DFT results

Compound; Space group; Case; Theory; Magnetization M [μ_B/atom]
Hf6VSiC4; P-6m2; in the Ti6VSiC4 lattice; rSCAN; 0.10